the gas-phase reaction GeMe3(SMe) → GeMe3 + SMe by PBE0-D3(BJ) -> d_reactant(Ge-S), leaving ligand 2.230 Å, Σ(Wiberg-Mayer bond orders) to the leaving ligand 0.92, relaxed force constant of the bond that breaks 204 N/m, atoms-in-molecules (AIM) charge on the leaving ligand in the reactant -0.46 e, ΔE_elec for dissociation into unrelaxed fragments 336 kJ mol⁻¹